{"formula": "orthorhombic nickel monosilicide", "sg": "Pnma, no. 62", "case": "under uniaxial strain of +2% in the [001] direction", "xc": "PET-OMat-S (machine-learned potential)", "remark": "doubtful: it relaxed to a cell whose proportions differ from the given one's by over 8%", "strain energy per atom [meV atom⁻¹]": 1.680, "tension-positive uniaxial stress [GPa]": 2.154}
{"formula": "Ag₃In₄Sb", "sg": "Pm, no. 6", "xc": "GGA-PBEsol", "atomic volume [Å^3/atom]": 22.9}